BEEF-vdW gives LiIn2AsTe2 in I-4m2, no. 119 an effective mass of electrons of 0.07 mₑ.
HSE06 predicts that CrAl5 in P6322 (on the lattice of MoAl5) has a mean density of states in a window of roughly ±0.4 eV centred on EF of 0.196 states/eV per atom.
MACE-MPA-0 (machine-learned potential) predicts that CaMgPH in R-3m, no. 166 (+2% biaxial strain in (11-20), no Poisson relaxation) has a lowest optical phonon frequency at Γ (imaginary shown as negative) of 102.2 cm-1.
r²SCAN predicts that lanthanum gold silicide (LaAu2Si2) in I4/mmm, no. 139 has a mean density of states in a window of roughly ±0.2 eV centred on EF of 0.381 states/eV per atom, an isotropically averaged Drude plasma energy of 5.331 eV, a basal-plane Drude plasma energy ħω_p of 5.797 eV, an unscreened plasma frequency along c of 4.247 eV, a (ρλ)_avg over directions of 14.17 10⁻¹⁶ Ω m² and a product of resistivity and electron mean free path in the ab plane of 12.19 10⁻¹⁶ Ω m².
LDA gives ordered In0.25Al0.75As0.75Sb0.25 in P3m1, no. 156 a hole eff. mass (directional harmonic avg.) of 0.184 mₑ.
PET-OMAD-S (machine-learned potential) gives cadmium phosphide (CdP4) in P2_1/c, no. 14 a Voigt–Reuss–Hill shear modulus of 22.73 GPa, a VRH Young's modulus of 60.63 GPa, an isotropic Poisson ratio (VRH) of 0.334, a longitudinal wave velocity of the polycrystalline aggregate of 4.830 km s⁻¹, a shear sound speed (polycrystalline) of 2.413 km s⁻¹ and a θD from the mean sound velocity of 296.4 K.
r²SCAN predicts that ordered Zr0.5Hf0.5V2 in F-43m, no. 216 has a mean density of states in a window of roughly ±0.2 eV centred on EF of 2.173 states/eV per atom.
r²SCAN predicts that RhAuAg4 intermetallic in Pmmm, no. 47 (remark: without LO-TO splitting) has a highest-frequency Γ mode without LO–TO splitting of 179 cm-1.